First-principles data

Calculations on vanadium on a lattice site in columbium (site fraction 1/32) with GGA-PBEsol yield a near-Fermi-level density of states (DOS, window half-width ≈ 0.4 eV) of 1.401 states/eV per atom.

With GFN1-xTB (tight binding), we obtain for Bi substituting for Nb (next to 6 S) in NbSSe (P-6m2) (1 in 8) (remark: doubtful: it relaxed to a cell whose proportions differ from the given one's by over 8%) a near-Fermi-level density of states (DOS, window half-width ≈ 0.4 eV) of 0.899 states/eV per atom.

Calculations on H_i⁰ in Hf5CN4 (I4/m) (30-atom supercell) with GGA-PBEsol yield a near-Fermi-level density of states (DOS, window half-width ≈ 0.4 eV) of 0.271 states/eV per atom.

With r²SCAN, we obtain for Zr2Nb3SiCN3 (Cm) a near-Fermi-level density of states (DOS, window half-width ≈ 0.4 eV) of 0.353 states/eV per atom.